Simulation summary

We ran DFT (r2SCAN) on La2NCl3 (space group Ibam) (remark: has imaginary modes) and found that its most negative phonon frequency is -13 cm^-1 and its highest phonon frequency ω_max is 565 cm^-1.

We ran DFT (r2SCAN) on BaZrSiO5 (space group C2/c) (remark: has imaginary modes) and found that its most negative phonon frequency is -42 cm^-1, its highest phonon frequency ω_max is 964 cm^-1 and its highest LO phonon frequency at Γ is 952 cm^-1.

When Ge3Te2Se (space group Pmmn) is calculated with r2SCAN+rVV10 (remark: has imaginary modes), the most negative phonon frequency is -98 cm^-1, the highest phonon frequency ω_max is 201 cm^-1 and the highest LO phonon frequency at Γ is 179 cm^-1.

When CaWF6 (space group R-3) is calculated with r2SCAN+U (remark: has imaginary modes), the most negative phonon frequency is -87 cm^-1 and the highest phonon frequency ω_max is 644 cm^-1.